{"compound": "ordered Ge₀.₅Sn₀.₅S₀.₇₅Se₀.₂₅", "space_group": "R3m", "method": "r2SCAN", "remark": "doubtful: it relaxed to a cell whose proportions differ from the given one's by over 8%; without LO-TO splitting", "ω_max(Γ) [cm⁻¹]": 268}
{"compound": "ZnSc₂GeN₄", "space_group": "I-4", "method": "HSE06", "heat of formation [eV per atom]": -0.95}
{"compound": "Ta₄Pd", "space_group": "I4/mmm", "method": "HSE06", "electronic density of states near the Fermi level (within about 0.2 eV) [states/eV per atom]": 0.730}
{"compound": "KRb2Cu3AsP", "space_group": "R3m", "method": "HISS", "conduction-band effective mass [m0]": 0.47}